Computed values

We ran HSE06 on MgSc2Fe (P4/mmm, no. 123) (remark: doubtful) and found that its Fermi velocity averaged over the Fermi surface is 3.847 10⁵ m/s.
When Zr2PdGa (P4/mmm, no. 123) is calculated with r2SCAN+SOC (remark: doubtful), the Fermi velocity averaged over the Fermi surface is 3.970 10⁵ m/s.
When CaLaYAg (P4mm) is calculated with r2SCAN+D3(BJ)-ATM (remark: doubtful), the Fermi velocity averaged over the Fermi surface is 2.465 10⁵ m/s.
We ran PBEsol+D3(BJ) on HgBi2 (P-3m1) (remark: doubtful) and found that its Fermi velocity averaged over the Fermi surface is 6.537 10⁵ m/s.
We ran PBEsol on Mo3Cr (P4/mmm) and found that its Fermi velocity averaged over the Fermi surface is 4.222 10⁵ m/s, its arithmetic mean of the Voigt and Reuss shear moduli is 118.0 GPa, its Hill-averaged Young's modulus is 309.9 GPa, its elastic constant C11 is 487.4 GPa, its elastic constant C12 is 163.2 GPa and its elastic constant C13 is 173.5 GPa.
When Mn3Ir (Pm-3m, no. 221) is calculated with rev-vdW-DF2 (remark: doubtful), the Fermi velocity averaged over the Fermi surface is 3.303 10⁵ m/s.
We ran PBEsol on La2PdGa (P4/mmm, no. 123) and found that its Fermi velocity averaged over the Fermi surface is 3.694 10⁵ m/s, its arithmetic mean of the Voigt and Reuss shear moduli is 18.63 GPa, its Hill-averaged Young's modulus is 51.17 GPa, its elastic constant C11 is 93.49 GPa, its elastic constant C12 is 48.88 GPa and its elastic constant C13 is 60.52 GPa.
When Au2AgAl (P4/mmm, no. 123) is calculated with HISS (remark: doubtful), the Fermi velocity averaged over the Fermi surface is 13.28 10⁵ m/s.